First-principles data

1. Si(100)-(2×1), with one F on each dimer atom, etch step F2(g) → F (on a further Si) + F (on its neighbour Ge and a further Si), with the surface's Ge-Si parted (the first reaction of F2 near the Si-Ge back bond of (*Ge)2SiF2; once the site has reacted with 1 F2; Ge in place of two of the site's Si neighbours), 1.18 nm² cell: transition-state theory on rev-vdW-DF2//r2SCAN+rVV10 (remark: r2SCAN+rVV10 missed its lab check on barriers; another bond may react more easily; the saddle may be that of another motion) log10 of the rate of crossing the barrier in s⁻¹ (from the gas at 1 Torr, per free site, 25 °C) 3.8, log10 of the rate of crossing the barrier in s⁻¹ (from the gas at 1 Torr, per free site, 250 °C) 3.6, log10 of the rate of crossing the barrier in s⁻¹ (from the gas at 1 Torr, per free site, 600 °C) 3.7
2. a-SiO₂ slab with a trimethylsilyloxy surface density of 2.1/nm² and a surface OH density of 2.1/nm², etch step (*O)3Si(OH) + HCl(g) → (*O)2SiCl(OH) + *OH (HCl breaking the Si-O back bond), at the Si atom initially coordinated to four O atoms at 1.61, 1.61, 1.62 and 1.65 Å, breaking the 1.65 Å bond, 1.45 nm² supercell: transition-state theory on r2SCAN+rVV10 (remark: this method missed its lab check on barriers; one patch of a glass that a learned potential made; one site of one small amorphous model; the reference surface relaxed to a lower form) log10 of the rate of crossing the barrier in s⁻¹ (from the gas at 1 Torr, per free site, 25 °C) -27.6, log10 of the rate of crossing the barrier in s⁻¹ (from the gas at 1 Torr, per free site, 250 °C) -14.8, log10 of the rate of crossing the barrier in s⁻¹ (from the gas at 1 Torr, per free site, 600 °C) -8.0, log10 of the rate constant of crossing the barrier in s⁻¹ (from the adsorbed state, 25 °C) -22.4, log10 of the rate constant of crossing the barrier in s⁻¹ (from the adsorbed state, 250 °C) -7.6, log10 of the rate constant of crossing the barrier in s⁻¹ (from the adsorbed state, 600 °C) 0.2